Computed values

1. bcc W Σ3 (112)[1-10] symmetric tilt grain boundary containing Cu solute, solute coverage of one atom per 0.74 nm²: r²SCAN (remark: only its sign was checked against measurements) Rice-Wang change in work of separation per solute atom, solute left in its as-cleaved position (negative if embrittling) -1.00 eV, Δ(2γ_int), solute left at its as-cleaved site -0.22 J m-2
2. Ta occupying a Si site at the coincidence-site-lattice Σ5 (310)[001] symmetric tilt boundary in fluorite CoSi$_2$, solute coverage of one atom per 0.89 nm²: RPBE (remark: not checked against measurements; the fracture surfaces are metastable; the host has moments that may be an artifact) Rice-Wang change in work of separation per solute atom, solute left in its as-cleaved position (negative if embrittling) 0.87 eV